Simulation summary

| Formula | Space group | Method | V/N [Å³/atom] |
|---|---|---|---|
| CaHf(BH4)6 | Fm-3 | r²SCANh | 9.9 |